PBEsol gives a Mo-for-Pt substitution in A15 Nb₃Pt (1 out of 8) a ΔE_sub of 1.22 eV.

r2SCAN+D3(BJ)-ATM+SOC gives a Sn-for-Ge substitution in Zr₅Ge₃ [P6₃/mcm, no. 193] (1 out of 12) (remark: doubtful: it includes the strain energy of another functional's geometry) a ΔE_sub of 0.87 eV.

PBEsol predicts that a Ti-for-Mn substitution in MnB [I4₁/amd, no. 141] (1 out of 16) has a ΔE_sub of -0.70 eV.

HSE06 predicts that Au substituting for Pt (next to 6 Te) in mitrofanovite Pt3Te4 [R-3m] (1 in 12) (remark: doubtful: it includes the strain energy of another functional's geometry) has a ΔE_sub of 1.80 eV.

r²SCAN predicts that a Ca-for-Mg substitution in MgPt₃O₆ [Cmmm, no. 65] (1 out of 6) has a ΔE_sub of -1.02 eV.

SevenNet-0 (machine-learned potential) gives In substituting for Mn in MnAl6 [Cmcm] (1 in 4) a ΔE_sub of 2.69 eV.

AM05 gives a Hf-for-Ti substitution in TiRhCu₄ [F4̄3m, no. 216] (1 out of 4) (remark: doubtful: it includes the strain energy of another functional's geometry) a ΔE_sub of -0.70 eV.

LDA gives a Ga-for-Ge substitution (5-fold site) in Ni₂ZrGe₂ [P4/nmm, no. 129] (1 out of 16) (remark: doubtful: it includes the strain energy of another functional's geometry) a ΔE_sub of 0.55 eV.

HSE06+D3(BJ) predicts that Sn substituting for Se (site 2 of 2) in 4Hb-TaSe2 [P63/mmc] (1 in 24) (remark: doubtful: it includes the strain energy of another functional's geometry) has a ΔE_sub of 2.29 eV.

PET-MAD-S 1.6 (machine-learned potential) gives a Na-for-Sr substitution in SrPd₂Ga₅ [Immm, no. 71] (1 out of 4) a ΔE_sub of 1.75 eV.

PBEsol predicts that B substituting for N in pyrite-type GeN2 [Pa-3] (1 in 16) has a ΔE_sub of 1.72 eV.

r²SCAN gives a Se-for-As substitution in In₂Ga₅As₂Sb₅ [Imm2, no. 44] (1 out of 4) (remark: doubtful) a ΔE_sub of 0.10 eV.

LDA gives a Hg-for-In substitution (site 6 of 6) in ordered InP₀.₃₇₅As₀.₆₂₅ [Cm, no. 8] (1 out of 16) (remark: doubtful: it includes the strain energy of another functional's geometry) a ΔE_sub of 1.14 eV.

LDA gives a Cr-for-Pt substitution in fluorite-type PtAl₂ (1 out of 8) (remark: doubtful: it includes the strain energy of another functional's geometry) a ΔE_sub of 4.83 eV.

HSE06 gives an Ag-for-Ti substitution in HfGa2-type TiAl₂ (1 out of 8) a ΔE_sub of 1.80 eV.

PBEsol predicts that a Sb-for-Pb substitution (6-fold site) in Pb₃O₄ [P4₂/mbc, no. 135] (1 out of 12) has a ΔE_sub of -1.56 eV.

PBEsol gives a Mo-for-Nb substitution in Ba₃FeNb₂O₉ [P3̄m1, no. 164] (1 out of 6) (remark: doubtful) a ΔE_sub of 2.50 eV.

HSE06+D3(BJ) gives an I-for-Se substitution (site 1 of 4) in TaMoS₂Se₂ [P3m1, no. 156] (1 out of 12) (remark: doubtful: it includes the strain energy of another functional's geometry) a ΔE_sub of 1.11 eV.

HSE06 predicts that an In-for-Ge substitution in LaAuGe [P6̄m2, no. 187] (1 out of 12) has a ΔE_sub of 0.61 eV.

PBEsol predicts that a Cu-for-Ir substitution (site 2 of 2) in V₃MnIr₄ [Cmmm, no. 65] (1 out of 16) (remark: doubtful) has a ΔE_sub of 1.19 eV.

r2SCAN+SOC predicts that a Hf-for-Zr substitution (11-fold site) in Zr₂Sn [P6₃/mmc, no. 194] (1 out of 24) (remark: doubtful: it includes the strain energy of another functional's geometry) has a ΔE_sub of 0.31 eV.

PET-OMat-S (machine-learned potential) predicts that an In-for-Pd substitution in B2 MnPd [Pm3̄m, no. 221] (1 out of 16) (remark: not the ground state) has a ΔE_sub of 0.98 eV.

SOGGA gives Pt substituting for Ag in Sr6AgCu [P-31c] (1 in 4) (remark: doubtful: it includes the strain energy of another functional's geometry) a ΔE_sub of -1.49 eV.

SCAN+rVV10 gives an Ir-for-In substitution (6-fold site) in Ni₂In₃ [P3̄m1, no. 164] (1 out of 18) (remark: doubtful: it includes the strain energy of another functional's geometry) a ΔE_sub of 1.76 eV.